DFT results

crystal; system; functional; remark; result
amorphous Si₄₆N₃₂C₂₆H₂₈ (SiCN:H, [H] = 21 at.%); reaction Si-H + HBr → Si-Br + H2 of one molecule with one Si-H bond, at one 1.49 Å bond picked as typical, with the attacked Si bonded to 1 H, 1 N and 2 C, and the leaving H to 1 Si, in the product; r²SCAN+rVV10; the glass is a bond-switching model; "net Bader charge of the silicon atom under attack 2.79 e; Bader effective charge of the Br atom originating from the molecule -0.69 e"
o-phase Hf₀.₅Zr₀.₅O₂(100) on an amorphous SiO₂ layer; "O atom (bonded to 1 Si at 1.62 Å and 1 Hf at 2.11 Å with an angle of 100°; 4.8 Å from the defect's centre; 0.8 Å into the amorphous SiO2 from the interface) at an O vacancy with 2 La in place of Hf and Zr beside it (charge -2; 0.8 Å into the orthorhombic Hf0.5Zr0.5O2 from the interface) in a stack"; PBEsol ΔSCF on HSE06 geometries; "atoms' shifts narrowly missed their lab check; one small model of the interface; the alloy is an ordered stand-in"; "change in the same atom's O 1s binding energy on introducing the defect 0.04 eV; O 1s initial-state shift referenced to the same atom without the defect 0.20 eV; ΔEB^final(O 1s), screening term only, vs. the same atom without the defect -0.16 eV"